First-principles data

3C-SiC (F-43m), indium replacing carbon (In_C) by HSE06 (remark: not checked against measurements) → 0–0 transition energy for hole capture starting from charge state -1 2.02 eV, relaxation energy for hole capture in charge state -1 0.32 eV, average phonon energy ⟨ħω⟩ for hole trapping at a defect of charge -1 75 meV, S (Huang–Rhys, lower bound) for h⁺ capture at q = -1 4.2, classical activation energy for non-radiative capture of a hole by the defect with charge -1 2.26 eV, luminescence band maximum for radiative capture of a hole by the defect with charge -1 1.70 eV